Simulation summary

With HSE06, we obtain for SiH2ClF [Cmc2_1] a calculated band-gap energy of 6.71 eV.
Calculations on K2Cr2PuS6 [C2/m] with r²SCAN yield a calculated band-gap energy of 0.69 eV.
Calculations on SrSbAsO6 [P312] with HSE06 yield a calculated band-gap energy of 5.05 eV.
Calculations on K2Au2PaTe4 [C2/m] with HSE06 yield a calculated band-gap energy of 1.36 eV.
Calculations on Fe4(PO4)3(OH)3 [C2/c] with HSE06 yield a calculated band-gap energy of 3.68 eV.
Calculations on VCu3Zn2 [P4/mmm] with r²SCAN yield a calculated band-gap energy of 0.00 eV.
With HSE06, we obtain for Mn2Si4O11 [P-1] a calculated band-gap energy of 3.82 eV.
With HSE06, we obtain for Cs2CaCdBr6 [P-3m1] a calculated band-gap energy of 4.43 eV.
With HSE06, we obtain for K2NaAlAs2 [Ibam] a calculated band-gap energy of 1.95 eV.
Calculations on Cu3MgCr8Se16 [R3m] with HSE06 yield a calculated band-gap energy of 0.00 eV.
With HSE06, we obtain for C12H10Eu2O16 [P-1] a calculated band-gap energy of 2.75 eV.
With HSE06, we obtain for Sc3CrO6 [R-3] a calculated band-gap energy of 4.79 eV.
With r²SCAN, we obtain for Hf2FeSi2 [P4/mbm] a calculated band-gap energy of 0.00 eV.
Calculations on C14H18N4O2 [P-1] with HSE06 yield a calculated band-gap energy of 2.76 eV.
With HSE06, we obtain for Fr5NpO6 [C2/m] a calculated band-gap energy of 3.19 eV.
Calculations on Cs2Hg2Te2S [C2/m] with HSE06 yield a calculated band-gap energy of 1.24 eV.